r²SCAN run on TiFe4Si3 (P4/mmm) finished: density = 6.90 g/cc, energy relative to the most stable decomposition products = -11 meV/atom, cohesive energy = 5.08 eV per atom
r²SCAN run on CsScCl3 (P6_3/mmc) finished: density = 3.26 g/cc, energy relative to the most stable decomposition products = 9 meV/atom, cohesive energy = 4.02 eV per atom